Simulation summary

According to r²SCAN, a single O atom inserted into amorphous Ta50C25N25 (one cell, most stable site, distances to neighboring Ta atoms 1.99, 2.01 and 2.21 Å, without ZPE correction) (remark: not checked against measurements; a most stable site has a host atom moved to another place, and a lower one may have been missed; a learned potential made the glass) has a dissolution energy per atom from gaseous triplet O2 at the most stable site of -4.05 eV.